DFT results

r²SCAN gives a Ga atom (bonded to 5 O; 3.68 Å from the defect) at an O vacancy holding two H (charge 0; as two H on metals; the missing O was bonded to 3 Zn; nearest metals Zn at 1.6 Å, Zn at 2.1 Å, Zn at 2.3 Å, Zn at 3.1 Å and In at 3.7 Å) in non-crystalline InGaZnO4 formed by cooling at 270 kelvin per picosecond (remark: such values missed their lab check; a learned potential made the glass) a nuclear quadrupole coupling constant C_Q of ⁷¹Ga of 24.9 MHz and an asymmetry parameter of the nuclear quadrupole interaction of 0.84.